| crystal | space group | case | method | remark | result |
|---|---|---|---|---|---|
| Co₃GeNiSi₃ | R3 | +2% (0001) biaxial strain | DFT (PBEsol) | doubtful | energy relative to the unstrained cell 10.27 meV/atom |
| ordered ZnS₀.₅Se₀.₅ | P3m1 | +1% axial strain in the [0001] direction | MACE-MPA-0 (machine-learned potential) | - | energy relative to the unstrained cell 0.682 meV/atom; uniaxial stress, positive in tension 1.011 GPa |
| V2H | I41/amd | -1% biaxial strain in the (001) plane | DFT (PBEsol) | doubtful | energy relative to the unstrained cell 2.280 meV/atom |
| AgFSSr | P4/nmm | -3.6% axial strain in the [001] direction | PET-OMAD-S (machine-learned potential) | - | energy relative to the unstrained cell 3.548 meV/atom; uniaxial stress, positive in tension -1.711 GPa |
| TiVO4 | Pc | +2.25% biaxial strain in the (001) plane | PET-OMat-S (machine-learned potential) | - | energy relative to the unstrained cell 9.389 meV/atom; mean in-plane stress, positive in tension 6.061 GPa |
| Hf₂S₄Se₃TeTi₂ | - | 2D sheet, uniaxial strain of +1.5% parallel to the shortest primitive vector | PET-OMAD-S (machine-learned potential) | - | energy relative to the unstrained cell 1.490 meV/atom; uniaxial stress, positive in tension 0.875 N/m |
| Ga3AlIn2N6 | P31m | -3% uniaxial strain along [1-100] | GFN1-xTB (tight binding) | - | energy relative to the unstrained cell 4.690 meV/atom; uniaxial stress, positive in tension -3.575 GPa |
| ordered Ge₀.₈₇₅Si₀.₁₂₅ | Pmm2 | -3% (100) biaxial strain | DFT (PBEsol) | - | energy relative to the unstrained cell 21.68 meV/atom; mean in-plane stress, positive in tension -5.072 GPa |
| N₂SiZn | R3m | +1.6% (0001) biaxial strain | PET-MAD-S 1.6+D3(BJ) (machine-learned potential) | - | energy relative to the unstrained cell 6.714 meV/atom; mean in-plane stress, positive in tension 6.451 GPa |
| cubic Ba₂BiO₆Ta | - | +3% axial strain in the [111] direction | PET-MAD-S 1.6 (machine-learned potential) | - | energy relative to the unstrained cell 4.435 meV/atom; uniaxial stress, positive in tension 2.880 GPa |
| MnFePt6 | P4/mmm | -1.6% biaxial strain in the (100) plane | PET-OMat-S (machine-learned potential) | - | energy relative to the unstrained cell 5.788 meV/atom; mean in-plane stress, positive in tension -4.153 GPa |
| InSb | - | -1% axial strain in the [111] direction | r2SCAN meta-GGA | - | energy relative to the unstrained cell 0.719 meV/atom; uniaxial stress, positive in tension -0.680 GPa |